DFT results

Task: estimate the mBJ result for KTl2AlF6 [No. 225].
Answer: hole mass (harmonic mean over directions) 1.691 m_e

Task: estimate the MACE-MPA-0 (machine-learned potential) result for ZnHfO3 [R-3].
Answer: volume 12 Å³ per atom

Task: estimate the AM05 result for YGaOSe2 [No. 129].
Answer: calculated smallest direct gap 0.819 eV

Task: estimate the BEEF-vdW result for Cd3Mg3S5Te [No. 156] (remark: doubtful: the gap is so narrow that the bands may be inverted).
Answer: mean electron mass 0.14 electron masses

Task: estimate the r2SCAN result for ordered SnTe0.25Se0.25S1.5 [No. 160].
Answer: volume 25 Å³ per atom

Task: estimate the HSE06 result for TiTaMnNi [No. 216] (fixed TiTaMnIr cell).
Answer: lowest optical phonon at the zone centre (negative if imaginary) 187.5 cm⁻¹

Q: What does HSE06 give for Fe5Si [No. 12]?
A: The net moment is 2.3 μB per atom.

Q: What does PBEsol give for ordered Cs2.5Rb0.5Au2I [No. 12]?
A: The bulk modulus is 10 GPa.